[HSE06] Mn2Ta2O7 (Fd-3m), AFM stacking of FM (001) layers: net magnetic moment μ = 0.0 μB/atom
[PBE] MnFePtNi9 (P4mm), applied [110]–[001] shear of +2.4%: net magnetic moment μ = 1.0 μB/atom
[PBE] LaMnGe3 (P63/mmc): net magnetic moment μ = 0.4 μB/atom
[LDA] La2FeAl3 (R-3m): net magnetic moment μ = 0.3 μB/atom